Computed values

Nd2WO6 [C2/c]; HSE06 (remark: 4f levels left out); computed band gap: 4.14 eV
CaFe2Ti2P6O24 [R3]; HSE06; computed band gap: 1.07 eV